At the LDA level, Mg2Zn3Se3TeS in Cm (remark: doubtful: it includes the strain energy of another functional's geometry) shows a formation energy referenced to the Cm phases of Mg2Zn3Se3Te2 and Mg2Zn3Se3S2 of 18.30 meV/atom.